Calculated properties

| Compound | Symmetry | Method | Result |
|---|---|---|---|
| HfSr2Te4 | Pbam | r²SCAN+rVV10 | electron effective mass 0.50 m0 |
| C8H8N2O4 | P-1 | r²SCAN+rVV10 | average Bader charge of C 0.41 e; average Bader charge of H 0.15 e; average Bader charge of O -0.86 e; average Bader charge of N -0.51 e |
| RhLa2Si3 | Fmmm | r2SCAN meta-GGA | lanthanum 5d density of states at the Fermi energy per eV per lanthanum atom 0.35; lanthanum 4f density of states at the Fermi energy per eV per lanthanum atom 0.033; rhodium 4d density of states at the Fermi energy per eV per rhodium atom 0.18; silicon 3p density of states at the Fermi energy per eV per silicon atom 0.13 |
| Pt4Rh4Ni | I4/mmm | r2SCAN meta-GGA | ρλ product along the least favorable axis 6.43 ×10⁻¹⁶ Ω m²; spin polarization of the current 2 % |
| SnYGe2 | P4/mmm | r2SCAN meta-GGA | number of electrons in occupied 4s states per Ge atom 1.6; barycentre of the filled part of the Ge 4s band referenced to the Fermi energy -8.08 eV; number of electrons in occupied 4p states per Ge atom 2.6; barycentre of the filled part of the Ge 4p band referenced to the Fermi energy -3.11 eV |
| Ba3Zn3Ga2 | Cmcm | r2SCAN meta-GGA | formation energy per atom -0.33 eV/atom |
| Ga2Nb3Ta | Cmmm | r2SCAN meta-GGA | DOS at EF 0.52 per eV per atom |
| IrCuBiO5 | P-1 | r²SCAN+U | mean atomic volume 11.9 A^3/atom |
| C16H11N4O3Re | P-1 | r²SCAN+rVV10 | mean Re Bader volume 13.6 Å^3; mean C Bader volume 10.7 Å^3; mean O Bader volume 19.3 Å^3; mean N Bader volume 13.2 Å^3; mean H Bader volume 6.0 Å^3 |
| FeTlS2 | C2/m | r2SCAN meta-GGA | magnetization M 0.00 μ_B/atom |
| La2GdSbO7 | Imma | r2SCAN meta-GGA | number of electrons in occupied 5d states per La atom 1.1; La 5d-band center vs. VBM (occupied states) -2.38 eV; number of electrons in occupied 4f states per La atom 0.2; La 4f-band center vs. VBM (occupied states) -1.42 eV; number of electrons in occupied 5d states per Gd atom 1.2; Gd 5d-band center vs. VBM (occupied states) -2.36 eV |
| CrMoW | P3m1 | r2SCAN meta-GGA | magnetic polarization J 0.063 T; spin polarisation P(EF) -17 % |